RuCo3Si8 (R-3m), at 4 gigapascals by LDA => volume 12.6 Å3/atom